DFT results

Formula; Case; Method; Remark; (+1/-1) charge transition level above the VBM of amorphous HfO2 [eV]
V_O + H near the interface of a-HfO2 on a-SiO2; 2.7 angstroms inside the HfO2 (amorphous) from interface 1; HISS; "one site in one model; the glass itself may hold the carrier; includes a wider rearrangement of the stack; the same calculation in HSE06 missed its lab check"; 5.43